Computed values

When atomic Cl adsorbed on Ge(100)-(2×1), with one Cl on each dimer atom (surface coverage 0.78 /nm²) is calculated with r²SCAN+rVV10 (remark: a self-trapped state could be lower; the gap nearly closes, so it's sensitive to the cell and method; a bond of the surface opens), the E$_{def}$,surf is 1.97 eV, the interaction energy of adsorbate and substrate frozen in their adsorbed geometries is -3.55 eV, the non-local dispersion part of the adsorption energy is -0.20 eV, the change in zero-point energy upon adsorption is 0.03 eV and the highest adsorbate harmonic frequency is 407 cm⁻¹.
We ran r²SCAN+rVV10 on adsorbed CO on a bare β-Ga$_{2}$O$_{3}$ (010) surface (molecular adsorbate, areal density 0.73 nm⁻²) (remark: the surface is metastable, as it has a lower form; a bond of the surface opens) and found that its E$_{def}$,surf is 3.55 eV, its energy cost of distorting the adsorbate from its free geometry to its adsorbed geometry is 0.90 eV, its interaction energy of adsorbate and substrate frozen in their adsorbed geometries is -5.95 eV, its non-local dispersion part of the adsorption energy is -0.11 eV, its change in zero-point energy upon adsorption is 0.12 eV and its highest adsorbate harmonic frequency is 1415 cm⁻¹.
When Sn(acac)2 adsorbed on hydroxylated α-Al2O3(0001), with 15.3 bridging OH per nm² (coverage 0.73 per nm², intact) is calculated with r²SCAN+rVV10, the E$_{def}$,surf is 0.18 eV, the energy cost of distorting the adsorbate from its free geometry to its adsorbed geometry is 0.24 eV, the interaction energy of adsorbate and substrate frozen in their adsorbed geometries is -1.85 eV and the non-local dispersion part of the adsorption energy is -0.75 eV.
When benzene adsorbed on Ru(0001), with a full layer of H in fcc hollows (molecular adsorbate, areal density 0.99 nm⁻²) is calculated with r²SCAN+rVV10, the E$_{def}$,surf is 0.00 eV, the energy cost of distorting the adsorbate from its free geometry to its adsorbed geometry is 0.00 eV, the interaction energy of adsorbate and substrate frozen in their adsorbed geometries is -0.57 eV and the non-local dispersion part of the adsorption energy is -0.42 eV.
We ran r²SCAN+rVV10 on acetylacetone (enol) adsorbed on bare monoclinic HfO2(-111) (coverage 0.76 per nm², intact) (remark: at best metastable, as a reacted form is lower in r2SCAN+rVV10) and found that its E$_{def}$,surf is 1.65 eV, its energy cost of distorting the adsorbate from its free geometry to its adsorbed geometry is 2.68 eV, its interaction energy of adsorbate and substrate frozen in their adsorbed geometries is -6.51 eV and its non-local dispersion part of the adsorption energy is -0.65 eV.
When InEt3 adsorbed on α-cristobalite SiO2(101) with 4.9 single silanols per nm² (molecular adsorbate, areal density 0.61 nm⁻²) is calculated with r²SCAN+rVV10, the E$_{def}$,surf is 0.15 eV, the energy cost of distorting the adsorbate from its free geometry to its adsorbed geometry is 0.07 eV, the interaction energy of adsorbate and substrate frozen in their adsorbed geometries is -1.26 eV and the non-local dispersion part of the adsorption energy is -0.45 eV.
We ran r²SCAN+rVV10 on clean Si-Co-Si trilayer-terminated CoSi$_{2}$(111) with adsorbed TaF$_{5}$ (molecular adsorbate, areal density 0.91 nm⁻²) (remark: partly dissociated, with a bond stretched by over 18%) and found that its E$_{def}$,surf is 0.27 eV, its energy cost of distorting the adsorbate from its free geometry to its adsorbed geometry is 5.34 eV, its interaction energy of adsorbate and substrate frozen in their adsorbed geometries is -7.21 eV, its non-local dispersion part of the adsorption energy is -0.42 eV, its change in zero-point energy upon adsorption is 0.02 eV and its highest adsorbate harmonic frequency is 701 cm⁻¹.
We ran r²SCAN+rVV10 on SiMe3(NMe2) adsorbed on fluorinated anatase TiO2(101), with 5.2 terminal F and 5.2 bridging F per nm² (molecular adsorbate, areal density 0.86 nm⁻²) (remark: the gap nearly closes, so it's sensitive to the cell and method) and found that its E$_{def}$,surf is 0.20 eV, its energy cost of distorting the adsorbate from its free geometry to its adsorbed geometry is 0.12 eV, its interaction energy of adsorbate and substrate frozen in their adsorbed geometries is -1.18 eV and its non-local dispersion part of the adsorption energy is -0.38 eV.
We ran r²SCAN+rVV10 on NMe3 adsorbed on bare TiN(100) (molecular adsorbate, areal density 0.86 nm⁻²) and found that its E$_{def}$,surf is 0.09 eV, its energy cost of distorting the adsorbate from its free geometry to its adsorbed geometry is 0.03 eV, its interaction energy of adsorbate and substrate frozen in their adsorbed geometries is -1.24 eV and its non-local dispersion part of the adsorption energy is -0.41 eV.
When TaF$_{5}$ adsorbed on a β-Si$_{3}$N$_{4}$(0001) surface terminated with 6.0 NH$_{2}$ nm⁻² and 6.0 NH nm⁻² (molecular adsorbate, areal density 0.67 nm⁻²) is calculated with r²SCAN+rVV10, the E$_{def}$,surf is 0.50 eV, the energy cost of distorting the adsorbate from its free geometry to its adsorbed geometry is 0.65 eV, the interaction energy of adsorbate and substrate frozen in their adsorbed geometries is -3.05 eV, the non-local dispersion part of the adsorption energy is -0.30 eV, the change in zero-point energy upon adsorption is 0.01 eV and the highest adsorbate harmonic frequency is 752 cm⁻¹.
We ran r²SCAN+rVV10 on atomic S adsorbed on hydroxylated monoclinic ZrO$_{2}$(-111), with 4.5 bridging OH per nm² (surface coverage 0.75 /nm²) and found that its E$_{def}$,surf is 0.69 eV, its interaction energy of adsorbate and substrate frozen in their adsorbed geometries is -3.11 eV, its non-local dispersion part of the adsorption energy is -0.21 eV, its change in zero-point energy upon adsorption is 0.05 eV and its highest adsorbate harmonic frequency is 704 cm⁻¹.
When MeOH adsorbed on diamond(100)-(2×1), with one H on each dimer atom (coverage 0.99 per nm², intact) is calculated with r²SCAN+rVV10, the E$_{def}$,surf is 0.00 eV, the energy cost of distorting the adsorbate from its free geometry to its adsorbed geometry is 0.00 eV, the interaction energy of adsorbate and substrate frozen in their adsorbed geometries is -0.22 eV, the non-local dispersion part of the adsorption energy is -0.14 eV, the change in zero-point energy upon adsorption is 0.02 eV and the highest adsorbate harmonic frequency is 3780 cm⁻¹.
We ran r²SCAN+rVV10 on TiCl$_{4}$ adsorbed on fluorinated wurtzite ZnO(0001), with 5.6 bridging F per nm² (molecular adsorbate, areal density 0.92 nm⁻²) (remark: partly dissociated, with a bond stretched by over 18%; the slab has an unscreened polarization field; a bond of the surface opens) and found that its E$_{def}$,surf is 3.10 eV, its energy cost of distorting the adsorbate from its free geometry to its adsorbed geometry is 3.43 eV, its interaction energy of adsorbate and substrate frozen in their adsorbed geometries is -8.97 eV, its non-local dispersion part of the adsorption energy is -0.50 eV, its change in zero-point energy upon adsorption is 0.03 eV and its highest adsorbate harmonic frequency is 813 cm⁻¹.
When AcOH adsorbed on the bare MgO(100) surface (molecular adsorbate, areal density 0.71 nm⁻²) is calculated with r²SCAN+rVV10 (remark: at best metastable, as a reacted form is lower in r2SCAN+rVV10), the E$_{def}$,surf is 0.10 eV, the energy cost of distorting the adsorbate from its free geometry to its adsorbed geometry is 0.03 eV, the interaction energy of adsorbate and substrate frozen in their adsorbed geometries is -0.75 eV and the non-local dispersion part of the adsorption energy is -0.20 eV.
When TiCl4 adsorbed on bare tetragonal W2N(001), of the β-Mo2N type (coverage 0.68 per nm², intact) is calculated with r²SCAN+rVV10 (remark: the surface is metastable, as it has a lower form), the E$_{def}$,surf is 0.50 eV, the energy cost of distorting the adsorbate from its free geometry to its adsorbed geometry is 3.37 eV, the interaction energy of adsorbate and substrate frozen in their adsorbed geometries is -9.32 eV, the non-local dispersion part of the adsorption energy is -0.78 eV, the change in zero-point energy upon adsorption is 0.03 eV and the highest adsorbate harmonic frequency is 340 cm⁻¹.
When acetic acid adsorbed on bare W(110) (coverage 0.88 per nm², intact) is calculated with r²SCAN+rVV10 (remark: at best metastable, as a reacted form is lower in r2SCAN+rVV10), the E$_{def}$,surf is 0.25 eV, the energy cost of distorting the adsorbate from its free geometry to its adsorbed geometry is 3.96 eV, the interaction energy of adsorbate and substrate frozen in their adsorbed geometries is -6.33 eV and the non-local dispersion part of the adsorption energy is -0.43 eV.